We ran r2SCAN meta-GGA on the (101) face of Y2Si3O3N4 in #4 and found that its surface energy is 1.94 J/m2. When MgCd3O4 in P-43m is calculated with HSE06 hybrid DFT, the net magnetic moment is 0.00 μB/atom. We ran r2SCAN meta-GGA on Zr31GeN32 in #221 and found that its net magnetic moment is 0.00 μB/atom. We ran r2SCAN meta-GGA on Ba7Mn6O19 in #12 and found that its volume is 13.5 Å³/atom. We ran r2SCAN meta-GGA on the (110) face of Sc3GaO in #221 and found that its surface energy is 1.48 J/m2. We ran r2SCAN meta-GGA on Nb20Ge14C in P31m and found that its formation energy is -0.51 eV/atom. When chalcopyrite CuGaTe2 in #122 (ISPIN = 1) is calculated with HSE06+D3, the theoretical least direct gap is 1.58 eV and the density is 6.15 g/cm³. In experiments on CuGaTe2 (chalcopyrite, I-42d), the band gap is 1.23 eV and the density is 5.99 g/cm³. When Ca5VO6 in #12 is calculated with r²SCAN+U, the density is 3.68 g/cm³ and the energy above competing phases is 28 meV/atom. We ran r2SCAN meta-GGA on sulvanite Cu3VS4 (temperature: 300, doping: 20) and found that its complexity factor with 10²⁰ holes per cm³ at 300 K is 4.0, its peak power factor with holes at 300 K for 10 fs is 16.8 μW/(cm K²), its peak power factor with holes at 300 K for 10 fs along the best axis is 16.8 μW/(cm K²) and its ratio of the best axis's peak power factor with holes at 300 K to the worst axis's at that doping is 1.0. We ran r2SCAN meta-GGA on the (0001) face of NiNb4Se8 in #194 and found that its adsorption energy of OH by r2SCAN is -0.304 eV. We ran HSEsol on Sn11RuO24 in Pmmm and found that its largest atomic moment is 1.20 μB, its magnetisation is 0.00 T and its lead of parallel spins over the best other order is -3 meV per magnetic atom. When O(N) in BaZn(CN2)2 in #61 is calculated with the study of a defect in HSE06 (on r²SCAN+rVV10's structures), the defect's acceptor level by HSE06, above the valence-band top is 3.37 eV, the defect's deepest level by HSE06, from the nearer band edge is 1.67 eV and the dopant donor level below the conduction-band bottom, by HSE06 is 1.67 eV.